Computed values

* wurtzite AlN (P63mc), Mg on Al's site next to Y on Al's site, charge 0, spin 1/2, about Cs symmetry, nucleus: Al with 4 N at 1.87 to 1.90 Å, 4.52 Å from the atom with the most spin, mean of 2 alike: DD-PBE0 on HSE06 geometries (remark: the isotropic part lacks core polarization) ²⁷Al Fermi contact coupling A$_{iso}$ 1.31 MHz, axial part b of the aluminum-27 hyperfine interaction (A∥ = A$_{iso}$ + 2b) 1.34 MHz